DFT results

We ran r2SCAN on the (110) surface of TiGe2O6 in Pbcn and found that its surface energy is 1.29 J/m2.
When the (120) surface of Ti2O in Pnnm is calculated with r2SCAN, the surface energy is 2.01 J/m2.
We ran r²SCAN+rVV10 on ZnBe4Se5(301) in No. 5 and found that its surface energy is 0.66 J/m2.
We ran r2SCAN on Ca2AlNbO6(01-12) in No. 148 and found that its surface energy is 1.36 J/m2.
We ran PBEsol on Pd5Au4Sn(131) in No. 65 and found that its surface energy is 1.43 J/m2.
When the (010) surface of LiCu3ZnSi2S7 in Cc is calculated with r2SCAN, the surface energy is 0.43 J/m2.
When ZrNiGe(11-20) in No. 189 (spin-unpolarized) is calculated with r²SCAN+rVV10, the surface energy is 2.28 J/m2.
We ran r2SCAN on (NH4)6Rb3Mg7Ru2F27(01-12) in No. 148 and found that its surface energy is 0.74 J/m2.